Calculated properties

formula  space group  case  functional  remark  result
hexagonal CaYPd6  P-6m2, #187  V_Y (q = 0) center, 48-atom simulation cell, with respect to the elemental phases  PET-OMAD-S (machine-learned potential)  -  formation enthalpy 5.61 eV
trigonal Ni2In3  P-3m1, #164  Ir_Ni center, 1 in every 12 substituted  HSE06  -  average DOS within approximately ±0.4 eV of the Fermi level 0.274 states/eV per atom
monoclinic ZnCd5Be2S4Te4  Cm, #8  -  PBE0  doubtful: it includes the strain energy of another functional's geometry  ΔE_mix vs. Pm Cd3BeS2Te2 and Pm Zn3BeS2Te2 -9.269 meV/atom
monoclinic RbNaCuAs  P21/m, #11  V_As (q = 0) center, simulation box of 32 atoms  HSE06  -  calculated maximum gap around the Fermi energy 1.168 eV; calculated highest occupied to lowest unoccupied eigenvalue gap 0.000 eV